DFT results

According to PBEsol on HSE06 geometries, a silver substitutional on indium (Ag$_\text{In}$) in bixbyite In$_{2}$O$_{3}$ (charge +1, spin 1/2, on the In site with 6 O at a mean 2.18 Å, about Ci symmetry) has a net spin on all the Ag atoms of 0.28 electrons, a net spin on all the In atoms of 0.00 electrons and a net spin on all the O atoms of 0.71 electrons. At the HSE06 level, a silver–silicon defect pair (Ag$_\text{Zn}$–Si$_\text{Zn}$) in ZnO (q = +2, S = 1/2, approximately C1 symmetry) shows a net spin on all the Ag atoms of 0.42 electrons, a net spin on all the O atoms of 0.56 electrons, a net spin on all the Si atoms of 0.00 electrons and a net spin on all the Zn atoms of 0.02 electrons. According to DD-PBE0 on HSE06 geometries, a silver interstitial (Ag$_\text{i}$) in 4H-SiC (4H, q = 0, S = 1/2, approx. Cs point group) (remark: this charge is never the stable one) has a net spin on all the Ag atoms of 0.02 electrons, a net spin on all the C atoms of 0.40 electrons and a net spin on all the Si atoms of 0.58 electrons.